Task: estimate the Stillinger-Weber (force field) result for Cd4Zn2SSe5 (P3m1).
Answer: polycrystalline shear modulus in the Voigt-Reuss-Hill approximation 31.71 GPa, E_VRH 80.73 GPa, elastic stiffness constant C11 110.8 GPa, elastic stiffness constant C12 40.28 GPa, elastic stiffness constant C13 33.12 GPa and elastic stiffness constant C33 99.96 GPa

Task: estimate the PET-OMAD-S+D3(BJ) (machine-learned potential) result for NaGaTe2 (I4/mcm).
Answer: polycrystalline shear modulus in the Voigt-Reuss-Hill approximation 14.87 GPa, E_VRH 38.55 GPa, elastic stiffness constant C11 42.69 GPa, elastic stiffness constant C12 30.19 GPa, elastic stiffness constant C13 15.75 GPa and elastic stiffness constant C33 76.89 GPa

Q: What does PET-OMat-S (machine-learned potential) give for ScBi2TiO6 (R3)?
A: The polycrystalline shear modulus in the Voigt-Reuss-Hill approximation is 39.87 GPa, the E_VRH is 106.9 GPa, the elastic stiffness constant C11 is 197.4 GPa, the elastic stiffness constant C12 is 117.6 GPa, the elastic stiffness constant C13 is 80.02 GPa and the elastic stiffness constant C33 is 116.3 GPa.

Task: estimate the DFT (PBE) result for CdHgMg2Se4 (Pmm2).
Answer: polycrystalline shear modulus in the Voigt-Reuss-Hill approximation 15.14 GPa and E_VRH 40.76 GPa

Q: What does MACE-MPA-0+D3(BJ) (machine-learned potential) give for Ba2YBiO6 (P4/mmm)?
A: The polycrystalline shear modulus in the Voigt-Reuss-Hill approximation is 65.48 GPa, the E_VRH is 164.5 GPa, the elastic stiffness constant C11 is 196.9 GPa, the elastic stiffness constant C12 is 95.87 GPa, the elastic stiffness constant C13 is 49.74 GPa and the elastic stiffness constant C33 is 227.4 GPa.

Task: estimate the MACE-MPA-0 (machine-learned potential) result for cubic perovskite SrNbO3 (Pm-3m).
Answer: polycrystalline shear modulus in the Voigt-Reuss-Hill approximation 75.71 GPa, E_VRH 198.1 GPa, elastic stiffness constant C11 337.6 GPa, elastic stiffness constant C12 89.80 GPa, elastic stiffness constant C44 53.83 GPa and Poisson's ratio (Hill) 0.308

Measurements on CdS (P63mc) find a Young's modulus of 45 GPa. Measurements on CdS (hexagonal, P63mc) find a shear modulus of 15 GPa (polycrystal, 293 K) and a Poisson's ratio of 0.38 (293 K, polycrystal average from single-crystal data).
Q: What does DFT (PBEsol) give for rocksalt cadmium sulphide (Fm-3m)?
A: The polycrystalline shear modulus in the Voigt-Reuss-Hill approximation is 37.92 GPa, the E_VRH is 98.90 GPa, the elastic stiffness constant C11 is 143.8 GPa, the elastic stiffness constant C12 is 54.22 GPa, the elastic stiffness constant C44 is 33.93 GPa and the Poisson's ratio (Hill) is 0.304.

Q: What does PET-OMAD-S (machine-learned potential) give for GeSn3 (P2/m)?
A: The polycrystalline shear modulus in the Voigt-Reuss-Hill approximation is 19.01 GPa, the E_VRH is 49.79 GPa, the Poisson's ratio (Hill) is 0.310, the Vickers hardness predicted by an empirical model is 2.870 GPa, the polycrystalline longitudinal sound velocity is 3.502 km/s and the isotropic aggregate VS is 1.839 km/s.

Task: estimate the PET-OMAD-S (machine-learned potential) result for Pb2SSe (Imma).
Answer: polycrystalline shear modulus in the Voigt-Reuss-Hill approximation 23.87 GPa, E_VRH 61.84 GPa, Γ-point frequency of the computational cell's topmost phonon branch 191.6 cm^-1, energy per atom referenced to the P4/mmm atomic arrangement -4.109 meV/atom, Poisson's ratio (Hill) 0.295 and polycrystalline longitudinal sound velocity 3.195 km/s

Task: estimate the MACE-MPA-0 (machine-learned potential) result for Ru2Rh3CoAl6 (Pmmm).
Answer: polycrystalline shear modulus in the Voigt-Reuss-Hill approximation 124.5 GPa, E_VRH 309.1 GPa, Poisson's ratio (Hill) 0.241, polycrystalline longitudinal sound velocity 6.912 km/s, isotropic aggregate VS 4.035 km/s and Debye temperature from elastic constants 563.2 K

Q: What does SevenNet-0 (machine-learned potential) give for In5P2Sb3 (I-4m2)?
A: The polycrystalline shear modulus in the Voigt-Reuss-Hill approximation is 12.56 GPa, the E_VRH is 34.14 GPa, the elastic stiffness constant C11 is 55.50 GPa, the elastic stiffness constant C12 is 29.47 GPa, the elastic stiffness constant C13 is 33.97 GPa and the elastic stiffness constant C33 is 57.16 GPa.

Task: estimate the DFT (PBEsol) result for Ge2SiN4 (Cc).
Answer: polycrystalline shear modulus in the Voigt-Reuss-Hill approximation 113.2 GPa, E_VRH 289.1 GPa, Poisson's ratio (Hill) 0.277, Vickers hardness predicted by an empirical model 17.09 GPa and polycrystalline longitudinal sound velocity 8.504 km/s

Q: What does DFT (PBEsol) give for SnSiGe2 (P-4m2)?
A: The polycrystalline shear modulus in the Voigt-Reuss-Hill approximation is 40.02 GPa, the E_VRH is 99.32 GPa, the elastic stiffness constant C11 is 121.4 GPa, the elastic stiffness constant C12 is 26.49 GPa, the elastic stiffness constant C13 is 43.79 GPa and the elastic stiffness constant C33 is 104.0 GPa.

Task: estimate the PET-OMAD-S (machine-learned potential) result for Sc4InN5 (R-3m).
Answer: polycrystalline shear modulus in the Voigt-Reuss-Hill approximation 129.5 GPa, E_VRH 318.7 GPa, elastic stiffness constant C11 396.0 GPa, elastic stiffness constant C12 105.9 GPa, elastic stiffness constant C13 97.78 GPa and elastic stiffness constant C33 378.8 GPa

Q: What does PET-OMat-S (machine-learned potential) give for Co2Pd2SiGe (P3m1) (remark: doubtful: it relaxed to a cell whose proportions differ from the given one's by over 8%)?
A: The polycrystalline shear modulus in the Voigt-Reuss-Hill approximation is 35.54 GPa, the E_VRH is 97.53 GPa, the elastic stiffness constant C11 is 235.6 GPa, the elastic stiffness constant C12 is 163.3 GPa, the elastic stiffness constant C13 is 118.7 GPa and the elastic stiffness constant C33 is 104.2 GPa.

Task: estimate the PET-OMAD-S (machine-learned potential) result for beryllium selenide (F-43m) (cell parameters taken from BeS).
Answer: polycrystalline shear modulus in the Voigt-Reuss-Hill approximation 60.93 GPa, E_VRH 161.0 GPa, elastic stiffness constant C11 203.2 GPa, elastic stiffness constant C12 124.0 GPa, elastic stiffness constant C44 81.32 GPa and Poisson's ratio (Hill) 0.322

Task: estimate the PET-OMat-S (machine-learned potential) result for Mn2FeTe3 (R-3c).
Answer: polycrystalline shear modulus in the Voigt-Reuss-Hill approximation 25.69 GPa, E_VRH 61.27 GPa, elastic stiffness constant C11 69.76 GPa, elastic stiffness constant C12 25.04 GPa, elastic stiffness constant C13 15.26 GPa and elastic stiffness constant C33 53.21 GPa

Experiment gives TaC (Fm-3m) a shear modulus of 221 GPa, a Young's modulus of 560 GPa, a C11 of 550 GPa (B1, single crystal, neutron data), a C12 of 150 GPa (B1, single crystal, neutron data) and a C44 of 190 GPa (B1, single crystal, neutron data).
Task: estimate the PET-MAD-S 1.6 (machine-learned potential) result for rock-salt TaC (Fm-3m).
Answer: polycrystalline shear modulus in the Voigt-Reuss-Hill approximation 140.9 GPa, E_VRH 357.1 GPa, elastic stiffness constant C11 619.8 GPa, elastic stiffness constant C12 73.62 GPa and elastic stiffness constant C44 87.42 GPa

Q: What does PBE+D3 give for CdZn3O4 (P3m1)?
A: The polycrystalline shear modulus in the Voigt-Reuss-Hill approximation is 29.46 GPa, the E_VRH is 81.39 GPa, the elastic stiffness constant C11 is 145.9 GPa, the elastic stiffness constant C12 is 87.16 GPa and the elastic stiffness constant C13 is 94.40 GPa.

Measurements on CO2 (solid, Pa-3) find a Young's modulus of 13.12 GPa (80 K).
Q: What does DFT (PBE) give for alpha-cristobalite-like carbon dioxide?
A: The polycrystalline shear modulus in the Voigt-Reuss-Hill approximation is 134.5 GPa, the E_VRH is 298.1 GPa, the elastic stiffness constant C11 is 327.9 GPa, the elastic stiffness constant C12 is 23.32 GPa, the elastic stiffness constant C13 is 59.19 GPa and the elastic stiffness constant C33 is 213.6 GPa.

Task: estimate the PET-OMat-S (machine-learned potential) result for Al4P3As (Cm).
Answer: polycrystalline shear modulus in the Voigt-Reuss-Hill approximation 44.89 GPa, E_VRH 113.2 GPa, Poisson's ratio (Hill) 0.261, Vickers hardness predicted by an empirical model 6.779 GPa, polycrystalline longitudinal sound velocity 7.218 km/s and isotropic aggregate VS 4.106 km/s

Q: What does MACE-MPA-0 (machine-learned potential) give for NbCuCoAg (Pmmm)?
A: The polycrystalline shear modulus in the Voigt-Reuss-Hill approximation is 38.18 GPa, the E_VRH is 105.5 GPa, the Poisson's ratio (Hill) is 0.382, the polycrystalline longitudinal sound velocity is 4.676 km/s, the isotropic aggregate VS is 2.044 km/s and the Debye temperature from elastic constants is 280.6 K.

Q: What does SevenNet-0 (machine-learned potential) give for In5P3Bi2 (I-4m2) (cell parameters taken from In5P3Sb2)?
A: The polycrystalline shear modulus in the Voigt-Reuss-Hill approximation is 8.76 GPa, the E_VRH is 24.71 GPa, the elastic stiffness constant C11 is 58.98 GPa, the elastic stiffness constant C12 is 36.63 GPa, the elastic stiffness constant C13 is 40.12 GPa and the elastic stiffness constant C33 is 58.73 GPa.

When Co (P63/mmc) is measured, the shear modulus is 76.5 GPa. When Co (hexagonal, P63/mmc) is measured, the Young's modulus is 209 GPa.
Q: What does PET-OMat-S (machine-learned potential) give for cobalt (Fd-3m)?
A: The polycrystalline shear modulus in the Voigt-Reuss-Hill approximation is 77.56 GPa, the E_VRH is 202.4 GPa and the energy relative to hcp is 205.9 meV/atom.

Task: estimate the DFT (PBE) result for InGaPAs (P3m1) (remark: doubtful).
Answer: polycrystalline shear modulus in the Voigt-Reuss-Hill approximation 28.30 GPa, E_VRH 72.96 GPa, elastic stiffness constant C11 92.68 GPa, elastic stiffness constant C12 44.26 GPa, elastic stiffness constant C13 29.83 GPa and elastic stiffness constant C33 127.4 GPa

Task: estimate the Stillinger-Weber (force field) result for Cd2SeTe (P-4m2).
Answer: polycrystalline shear modulus in the Voigt-Reuss-Hill approximation 24.35 GPa, E_VRH 62.37 GPa, total energy with respect to the P3m1 structure -6.38 meV/atom, Poisson's ratio (Hill) 0.281, polycrystalline longitudinal sound velocity 3.702 km/s and isotropic aggregate VS 2.044 km/s

Task: estimate the SevenNet-l3i5 (machine-learned potential) result for Mg3CdCu2Te6 (Pm).
Answer: polycrystalline shear modulus in the Voigt-Reuss-Hill approximation 11.24 GPa, E_VRH 30.12 GPa, Poisson's ratio (Hill) 0.340, polycrystalline longitudinal sound velocity 3.154 km/s, isotropic aggregate VS 1.552 km/s and Debye temperature from elastic constants 163.5 K

Task: estimate the DFT (PBEsol) result for Ga5AlAs5Sb (P3m1).
Answer: polycrystalline shear modulus in the Voigt-Reuss-Hill approximation 36.39 GPa, E_VRH 92.06 GPa, elastic stiffness constant C11 116.2 GPa, elastic stiffness constant C12 46.93 GPa, elastic stiffness constant C13 29.96 GPa and elastic stiffness constant C33 141.9 GPa

Task: estimate the DFT (PBEsol) result for Na6Se2O8FCl (Fm-3m).
Answer: polycrystalline shear modulus in the Voigt-Reuss-Hill approximation 23.42 GPa, E_VRH 58.77 GPa, elastic stiffness constant C11 67.08 GPa, elastic stiffness constant C12 26.28 GPa and elastic stiffness constant C44 25.69 GPa

Q: What does PET-OMAD-S (machine-learned potential) give for Ga2CS (P3m1)?
A: The polycrystalline shear modulus in the Voigt-Reuss-Hill approximation is 55.87 GPa, the E_VRH is 138.7 GPa, the elastic stiffness constant C11 is 209.8 GPa, the elastic stiffness constant C12 is 62.30 GPa, the elastic stiffness constant C13 is 30.29 GPa and the elastic stiffness constant C33 is 156.0 GPa.

Q: What does SevenNet-l3i5 (machine-learned potential) give for MoMn3O8 (P2/m)?
A: The polycrystalline shear modulus in the Voigt-Reuss-Hill approximation is 50.62 GPa and the E_VRH is 136.4 GPa.

Task: estimate the PET-MAD-S 1.6 (machine-learned potential) result for TaWMoN3 (P3m1).
Answer: polycrystalline shear modulus in the Voigt-Reuss-Hill approximation 103.1 GPa, E_VRH 276.1 GPa, elastic stiffness constant C11 479.3 GPa, elastic stiffness constant C12 184.2 GPa, elastic stiffness constant C13 173.6 GPa and elastic stiffness constant C33 557.5 GPa